With TASK, we obtain for O vacancy with 2 added H atoms near the amorphous Al$_{2}$O$_{3}$/amorphous InGaZn$_{4}$O$_{7}$ interface (0.2 angstroms inside the InGaZn$_{4}$O$_{7}$ (amorphous) from interface 2) (remark: one site in one model; shallow levels aren't counted; the passivant doesn't stay bonded at the defect; includes a wider rearrangement of the stack) a stable charge with the Fermi level at the VBM of amorphous InGaZn4O7 of 4 e and a stable charge with the Fermi level at the CBM of amorphous InGaZn4O7 of 2 e.